Simulation summary

RPBE predicts that Ar on Si's site in TiSi2 (Fddd) (with a the shortest axis and c the longest) (remark: not checked against measurements) has a formation energy relative to the most stable Ar site in the extreme Ti-rich limit, where a native defect has zero formation energy of 0.00 eV, a formation energy relative to the most stable Ar site in the extreme Si-rich limit, where a native defect has zero formation energy of 1.27 eV and a formation energy relative to the most stable Ar site, at the midpoint of the chemical potential range of 0.00 eV.